First-principles data

clean (100)-oriented tungsten surface, one impact of a neutral 15 eV He atom, incident along the normal, on a line that passes 0.53 Å from W at the top and 1.73 Å from W 1.5 Å below the top, slab at 0 K by r²SCAN molecular dynamics (remark: not checked against measurements; one trajectory, not a mean) -> angle of emergence of the backscattered He from the normal 56 degrees, deflection angle of the reflected He from its incoming direction 124 degrees